Within PBE0-D3(BJ)/SMD//B3LYP-D4 with no outer waters, the aqueous-phase ligand substitution [Ni(H2O)6]²⁺ + C6H8N3O2⁻ → [Ni(C6H8N3O2)(H2O)3]⁺ + 3 H2O (ligand, in any protonation state: L-histidinate) (remark: the same calculation in ωB97M-V/SMD missed its lab check; the method's mean absolute error on like measurements is 8.8 log units) is found to have a binding constant expressed as log10 K at 25 °C of 22.9.